Computed values

MS2 run on orthorhombic Ti2GeSi3 (C222, orthorhombic) finished: average DOS within approximately ±0.4 eV of the Fermi level = 0.349 states/eV per atom
GGA-PBEsol run on ZrTiN2 (R-3m), (11-20) surface, 6.2 Å film finished: average nearest-neighbor distance = 2.038 angstrom, film thickness measured between the outermost atomic centers = 4.553 angstrom, minimum nearest-neighbour distance = 1.952 angstrom
GGA-PBE run on tetragonal Au (I4/mmm, tetragonal) finished: average DOS within approximately ±0.2 eV of the Fermi level = 0.276 states/eV per atom, average electron speed at the Fermi level = 14.02 10⁵ m/s
PBE0@PBE run on orthorhombic SnGeSeTe (Pmc21, orthorhombic), two-dimensional structure, 3 monolayers finished: calculated band-gap energy = 1.68 eV
GGA-PBEsol run on (001)-oriented B20 CoSi surface (P213, cubic), 4.4-Å-thick slab finished: E_vac − E_F = 4.71 eV; vs experimental value: CoSi (P213): work function = 4.87 eV (polycrystal)
LDA run on hexagonal La2O2S (P-3m1, trigonal), neutral lanthanum monovacancy, cell size N_atoms = 30 (remark: doubtful: the moment doesn't fit the electron count, so bands are partly filled on this k-mesh) finished: net magnetic moment of the simulation cell (spin only) = 2.303 μ_B, largest atomic spin magnetic moment = 0.193 μ_B
LDA run on lacunar spinel GaNb4Se8 (remark: doubtful) finished: average DOS within approximately ±0.4 eV of the Fermi level = 0.471 states/eV per atom
PET-OMAD-S (machine-learned potential) run on CuAu-ordered InGaSb2 finished: Γ-point frequency of the computational cell's topmost phonon branch = 198.6 1/cm, ΔH_mix relative to InSb (F-43m) and GaSb (F-43m) = 14.22 meV/atom
GGA-PBEsol run on (010)-oriented monoclinic Ge2Sb2Te5 surface (Cm, monoclinic), 6.0-Å-thick slab finished: electron affinity χ = 3.89 eV
MACE-MPA-0+D3(BJ) (machine-learned potential) run on Ga3AlO6 (R3), neutral Ga vacancy (site 3 of 3), 40-atom cell, from the pure elements finished: E_form = 9.42 eV
SevenNet-0 (machine-learned potential) run on trigonal Co2GaAl2 (P3m1, trigonal), aluminum-site zinc (6-fold site), sublattice concentration 1/12 finished: substitution energy = 1.15 eV
MACE-MPA-0 (machine-learned potential) run on β-Mn2V2O7 (C2/m) (remark: not the ground state) finished: Hill shear modulus = 31.49 GPa, VRH-averaged elastic modulus E = 85.74 GPa, Poisson's ratio (Voigt–Reuss–Hill average) = 0.361, polycrystalline P-wave velocity = 6.332 km s⁻¹, transverse sound velocity v_t of the polycrystalline aggregate = 2.950 km s⁻¹, Debye temperature from elastic constants = 415.3 K
r²SCAN run on monoclinic SiGe5N8 (Pm, monoclinic), germanium-site cerium (site 3 of 5), 10% Ce-doped finished: unit-cell parameter a = 8.021 angstrom, b-axis lattice constant = 3.106 angstrom, length of lattice vector c = 8.271 angstrom, average distance from the dopant site to its 4 nearest neighbors = 2.121 angstrom, lattice volume change on a per-atom basis = 4.697 %
RPBE run on (11-20)-oriented hexagonal SnSiC2 surface (P63mc, hexagonal), 6.7-Å-thick slab finished: electron affinity χ = 4.17 eV
PBE+D3(BJ) run on (11-20)-oriented rhombohedral InB3P2Sb2 surface (R3m, rhombohedral), 9.3-Å-thick slab finished: ionization potential = 4.68 eV
r²SCAN run on HfZrS2Te2, two-dimensional structure finished: E_vac − E_F = 5.06 eV
GGA-PBEsol run on monoclinic ZrTi3N4 (C2/m, monoclinic) finished: mean separation ⟨d⟩ between titanium and its 6 closest neighbors = 2.134 angstrom
optB88-vdW run on (100)-oriented monoclinic FeNi4 surface (C2/m, monoclinic), 3.6-Å-thick slab finished: average DOS within approximately ±0.2 eV of the Fermi level = 1.576 states/eV per atom, spin polarization P close to the Fermi level = -77.18 %, largest atomic spin magnetic moment = 2.892 μ_B
r²SCAN run on orthorhombic TaWMo2P4 (Amm2, orthorhombic), neutral molybdenum monovacancy (site 1 of 2), supercell size: 24 atoms, reference: pure elements (remark: doubtful: it includes the strain energy of another functional's geometry) finished: E_form = 2.02 eV
PET-OMAD-S (machine-learned potential) run on SnGe (F-43m), (110) surface, 8.8 Å film, hydrogen-capped finished: surface formation energy with respect to the bulk and H2 molecules = 0.419 J m⁻²
revPBE+D3(BJ) run on (010)-oriented monoclinic Si2GeN4 surface (P21/m, monoclinic), 5.9-Å-thick slab finished: electron affinity χ = 4.18 eV
GGA-PBEsol run on monoclinic YScTaNbO8 (P2, monoclinic) (remark: doubtful: it includes the strain energy of another functional's geometry) finished: ΔH_mix relative to YScTa2O8 (P2) and YScNb2O8 (P2) = 0.835 meV/atom
LDA run on orthorhombic Cd2SeSO8 (Amm2, orthorhombic) (remark: doubtful: it includes the strain energy of another functional's geometry) finished: formation enthalpy = -1.27 eV per atom
GGA-PBE run on GdN, (001)-oriented film, ca. 10 Å thick, outermost gadolinium exchanged for titanium finished: E_vac − E_F = 3.63 eV
PBE+D3(BJ) run on InGaSeTe (Cm) finished: avg. interlayer spacing = 8.531 angstrom
PET-MAD-S 1.6+D3(BJ) (machine-learned potential) run on (001)-oriented monoclinic BiAlO3 surface (C2/m, monoclinic), 13.5-Å-thick slab finished: surface energy per unit area = 0.64 J m⁻²
r²SCAN run on monoclinic Zr4CN3 (C2/m, monoclinic) finished: average DOS within approximately ±0.4 eV of the Fermi level = 0.257 states/eV per atom
GGA-PBEsol run on InGaS2 (R3m), sheet, 2 layers (remark: doubtful) finished: electron affinity χ = 4.96 eV
GGA-PBEsol run on (10-10)-oriented 2H-AlP surface, 13.4-Å-thick slab finished: surface energy per unit area = 0.88 J m⁻²
GGA-PBEsol run on Sr2ZrRuO6 (I4/m) finished: average DOS within approximately ±0.4 eV of the Fermi level = 0.295 states/eV per atom, spin polarization P close to the Fermi level = -59.88 %, largest atomic spin magnetic moment = 1.387 μ_B
GGA-PBE run on (101)-oriented tetragonal Zr2Ni surface (I4/mcm, tetragonal), 4.0-Å-thick slab finished: E_vac − E_F = 3.54 eV
r²SCAN run on trigonal Sn2Ge3Si7 (P3m1, trigonal), tin-site bismuth (next to 4 Si), sublattice concentration 1/6 finished: substitution energy = 1.21 eV